{"compound": "Zr2Hf2CoIrSi4", "space_group": "C222", "system": "on the lattice of Zr2Ta2CoIrSi4", "method": "PBEsol", "magnetization M [μB/atom]": 0.1}
{"compound": "VTe2", "space_group": "P-6m2, #187", "system": "(0001)-plane biaxial strain: -1%", "method": "optB88-vdW+U", "magnetization M [μB/atom]": 0.4}
{"compound": "stannite-type CuMn2InSe4", "space_group": "I-42m", "system": "-1.5% biaxial strain in the (001) plane", "method": "LDA", "magnetization M [μB/atom]": 0.0}
{"compound": "CuC2N2S2", "space_group": "P-1, #2", "method": "rVV10+SOC", "magnetization M [μB/atom]": 0.0}
{"compound": "TaFeCoSi", "space_group": "F-43m", "method": "PBEsol", "magnetization M [μB/atom]": 0.5}
{"compound": "Ti6Al2C", "space_group": "Fm-3m, #225", "method": "PBEsol", "magnetization M [μB/atom]": 0.2}
{"compound": "Pb2FeWO6", "space_group": "Fm-3m, #225", "method": "PBEsol", "magnetization M [μB/atom]": 0.4}
{"compound": "EuCuGe3", "space_group": "I4mm, #107", "method": "HSE12s", "magnetization M [μB/atom]": 1.4}
{"compound": "CoNi2", "space_group": "I4/mmm", "system": "-1% biaxial strain in the (001) plane", "method": "PBEsol", "magnetization M [μB/atom]": 1.0}
{"compound": "Fe6SnPb5", "space_group": "Imm2, #44", "method": "r2SCAN", "magnetization M [μB/atom]": 1.3}
{"compound": "CrRh4CuGa2", "space_group": "P4/mmm", "system": "at 2.5 GPa", "method": "PBEsol", "magnetization M [μB/atom]": 0.0}
{"compound": "VInAsF6", "space_group": "P3, #143", "method": "LDA", "magnetization M [μB/atom]": 0.3}